Computed values

- bare α-Al2O3(0001), surface Al atom (bonded to 6 O; 1.3 Å below the surface's top heavy atom; one of 7 alike): r2SCAN+rVV10 shortest bond length Al-O 1.89 Å, longest bond length Al-O 1.93 Å
- the aqueous cleavage of the Si-N bond of Si(OH)3-NHBH2 (a cluster model of SiBN) by H3PO4, 3 further explicit waters, etchant at 1 mol/L, direct path with no adduct: ωB97M-V/C-PCM//B3LYP-D4 (remark: this method missed its lab check) Gibbs energy of the reactant complex relative to the separated reactants (25 °C) 9.2 kJ/mol, Gibbs energy of the transition state relative to the separated reactants (Si-O forms and Si-N breaks, 25 °C) 101.0 kJ/mol, Gibbs energy of the product complex relative to the separated reactants (25 °C) -28.4 kJ/mol
- gas-phase ion-pair formation e⁻ + Ga(NEtMe)2 → Ga(NEtMe)⁺ + NEtMe⁻ + e⁻: ωB97M-V//ωB97X-D3(BJ) (remark: not checked against measurements) thermochemical threshold energy at 0 K 7.66 eV
- bare W(110), reaction MoO2Cl2 → MoO2Cl* + Cl* at a full inhibitor layer of dichlorodimethylsilane (bound by SiMe2Cl2 → SiC2H6* + 2 Cl*; 2.0 per nm²), less one molecule per cell,, 1.48 nm² cell, gas at 10 Pa: transition-state theory on r2SCAN+rVV10 (remark: not checked against measurements; the product can fall back, so it assumes a further step that takes 1 s; with estimated vibrations) log10 of the net rate per site in s⁻¹, ignoring competing reactions (250 °C) -4.7, log10 of the net rate per site in s⁻¹, ignoring competing reactions (400 °C) -3.6, log10 of the net rate per site in s⁻¹, ignoring competing reactions (550 °C) -3.0
- gas-phase reaction Bi(NHtBu)3 → Bi(NH2)(NHtBu)2 + Me2C=CH2: r2SCAN-D4//PBE0-D3(BJ) (remark: not checked against measurements) reaction enthalpy at 298 K 65.5 kJ/mol
- gaseous HfI(NMe2)3, name: tris(dimethylamido)iodohafnium: ωB97X-D3(BJ) zero-point energy 6.717 eV
- an O vacancy near the interface of amorphous ZrO2 on amorphous SiO2, 1.2 Å into the amorphous ZrO2 from interface 1, total charge +1, reaction: H in the O vacancy → the vacancy + H on a nearby anion: HISS (remark: one path at one site in one model; an end point may not be fully relaxed; the products have a lower arrangement; not checked against measurements) reaction energy (final less initial state) 2.51 eV
- silicon (100)-(2×1) surface with one OH group and one hydrogen atom per dimer and the groups lined up on one side of the row, band of the antisymmetric Hf-Cl stretch of Cl bonded to Hf (one mode per cell) at the reacting site after the step O-H* + HfCl4 → O-HfCl3* + HCl, 1.2 nm² supercell: r2SCAN+rVV10 (remark: the product may have lower forms; less sure, as it couples to atoms that were held) harmonic wavenumber 370 cm-1, harmonic wavenumber with D in place of H 368 cm-1